DFT results

monoclinic O2Zr (space group P21/c), Ge–F complex (Ge_Zr–F_i), charge 0, spin 1/2, about C1 symmetry, nucleus: Zr with 8 O at 2.05 to 2.38 Å, 2.23 Å from the atom with the most spin by DD-PBE0 on HSE06 geometries (remark: a lower, rearranged state exists; the isotropic part is numerically unsure by about 3 MHz; the isotropic part lacks core polarization) → a_iso(⁹¹Zr) 12.8 MHz